At the r2SCAN+rVV10 level, cubic LiI(100) on cubic ZrCoBi(110) shows a work of separation of 0.765 J/m², a shortest distance across of 2.59 Å and an interface dipole of -1.37 eV.

According to r2SCAN+rVV10, cubic TaIr₃(100) on cubic AlSb(100) (remark: this method failed a lab check: work of separation) has a work of separation of 3.56 J/m².